a-InGaZnO$_4$, O atom (bonded to 1 In, 1 Ga and 1 Zn; to 2 In, 1 Ga and 1 Zn without the defect; 3.79 Å from the defect) at interstitial H (charge +1; as a hydroxyl; nearest metals Zn at 2.5 Å, Ga at 2.5 Å, In at 2.6 Å, Zn at 2.6 Å and In at 2.9 Å)
functional: LAK on r²SCAN geometries
remark: such values missed their lab check; a learned potential made the glass; includes a lasting rearrangement of the glass
¹⁷O quadrupole coupling C_Q (eQV_zz/h): -2.42 MHz

amorphous In-Zn oxide (In:Zn = 1:3), O atom (bonded to 4 Zn; 3.95 Å from the defect) at an O vacancy (charge +2; the missing O was bonded to 1 In and 3 Zn; nearest metals Zn at 1.7 Å, In at 2.0 Å, Zn at 2.6 Å, Zn at 3.1 Å and Zn at 3.2 Å)
functional: LAK on r²SCAN geometries
remark: such values missed their lab check; a learned potential made the glass
¹⁷O quadrupole coupling C_Q (eQV_zz/h): 2.09 MHz